Simulation summary

When Zn2AuLaGe [Imm2] is calculated with DFT-r2SCAN, the imaginary dielectric function ε2 (interband only) at 3 eV is 13 and the imaginary dielectric function ε2 (interband only) at 5 eV is 8.4. We ran r2SCAN+SOC on Ta2Bi2SrO9 [Aea2] and found that its VB spin splitting is 8 meV, its spin splitting ΔCB is 5 meV and its linear spin-splitting coefficient of the conduction band is 0.22 eV Å. We ran DFT-r2SCAN on Ga6Zr2Y [P6/mmm] and found that its absorptive part ε2 of the interband dielectric function averaged from 800 to 2500 nm is 25. When ZnNi4V [C2/m] is calculated with DFT-r2SCAN, the imaginary dielectric function ε2 (interband only) at 0.5 eV is 95, the imaginary dielectric function ε2 (interband only) at 0.75 eV is 65, the imaginary dielectric function ε2 (interband only) at 1 eV is 49, the imaginary dielectric function ε2 (interband only) at 1.25 eV is 41, the imaginary dielectric function ε2 (interband only) at 1.5 eV is 37 and the imaginary dielectric function ε2 (interband only) at 2 eV is 33. When Sr2In3Al [Cm] is calculated with DFT-r2SCAN, the reflectance at 450 nm is 62 %, the reflectance at 550 nm is 63 %, the reflectance at 633 nm is 58 % and the reflectance at 650 nm is 57 %. When AgKSe2 [C2/c] is calculated with DFT-HSE06, the calculated E_gap is 1.6 eV. We ran DFT-r2SCAN on UInFeS3 [Cmcm] and found that its electron occupation of the 5f subshell per uranium atom is 2.9, its barycentre of the filled part of the U 5f band referenced to the Fermi energy is -1.05 eV, its electron occupation of the 3p subshell per sulfur atom is 4.5 and its barycentre of the filled part of the S 3p band referenced to the Fermi energy is -3.96 eV. When LaAu2Sn2 [I4/mmm] is calculated with DFT-r2SCAN, the imaginary dielectric function ε2 (interband only) at 0.5 eV is 26, the imaginary dielectric function ε2 (interband only) at 0.75 eV is 16, the imaginary dielectric function ε2 (interband only) at 1 eV is 25, the imaginary dielectric function ε2 (interband only) at 1.25 eV is 32, the imaginary dielectric function ε2 (interband only) at 1.5 eV is 27 and the imaginary dielectric function ε2 (interband only) at 2 eV is 20. When Tl2Rb3O4 [C2/c] is calculated with DFT-r2SCAN, the electron occupation of the 4p subshell per rubidium atom is 5.9, the barycentre of the filled part of the Rb 4p band referenced to the Fermi energy is -12.01 eV, the electron occupation of the 6s subshell per thallium atom is 1.1, the barycentre of the filled part of the Tl 6s band referenced to the Fermi energy is -6.46 eV, the electron occupation of the 6p subshell per thallium atom is 0.8 and the barycentre of the filled part of the Tl 6p band referenced to the Fermi energy is -3.76 eV. When K2TeBr4 [I4/mmm] is calculated with r2SCAN+rVV10, the basal-plane hole effective mass is 4.8 m0 and the effective hole mass along the crystallographic c axis is 4.1 m0. We ran DFT-r2SCAN on NbRu2Zn [P4/mmm] and found that its magnitude of CQ(Ru) is 79.3 MHz, its highest NQR transition frequency for Ru is 23.8 MHz, its Zn-site Vzz is -0.54 ×10²¹ V/m², its Zn-site field-gradient asymmetry parameter is 0.00, its magnitude of CQ(Zn) is 1.58 MHz and its highest NQR transition frequency for Zn is 0.474 MHz. When Ga2MnNb6 [P-62m] is calculated with DFT-r2SCAN (remark: metallic, and in good metals electrons carry most of the heat), the K/μ is 2.22, the longitudinal sound velocity is 5.67 km/s, the S-wave velocity VS is 3.01 km/s, the average sound velocity is 3.36 km/s, the TD is 391 K and the minimum lattice thermal conductivity is 0.99 W/m·K. When Yb8Si11 [Imm2] is calculated with DFT-r2SCAN, the Bader volume averaged over Yb sites is 16.6 Å³ and the Bader volume averaged over Si sites is 23.2 Å³. We ran r2SCAN+rVV10 on C11H12ClF3N2O2RuS [P-1] and found that its me* (11° from [110]) is 6.5 m0, its me* (21° from [1−10]) is 13 m0 and its conduction-band effective mass at 8° from the normal to the (001) plane is 35 m0. When In6Ge2IrO8 [Fm-3m] is calculated with DFT-r2SCAN, the formation energy is -1.4 eV per atom. When InPt9Sc2 [P4/mmm] is calculated with DFT-r2SCAN, the stiffness matrix element C11 is 309 GPa, the stiffness matrix element C12 is 174 GPa, the stiffness matrix element C13 is 174 GPa, the stiffness matrix element C33 is 304 GPa, the stiffness matrix element C44 is 101 GPa and the stiffness matrix element C66 is 107 GPa.